Calculated properties

$\mathrm{Li_{i}}^{×}$ in cubic antiperovskite Na$_3$OCl (40-atom supercell, elemental reference states) was studied in r²SCAN+D3(BJ)-ATM, where its formation energy equals 2.15 eV.

A 2D form of ordered Zr$_{0.5}$Ti$_{0.5}$PCl (Pm) (1-layer-thick film) was studied in HSE06 (remark: doubtful), where its ionization energy equals 6.95 eV.

Within PBEsol, the (001) surface of WCoB (Pnma) (6.6 Å film) is found to have a mean distance to the nearest neighbour of 2.123 Å, a distance between the film's outermost nuclei of 5.235 Å and a shortest distance between two atoms of 2.003 Å.

ordered Ga$_{0.8}$Al$_{0.2}$Sb (R3m) was studied in PET-MAD-S 1.6 (machine-learned potential), where its volume equals 29.0 Å³/atom.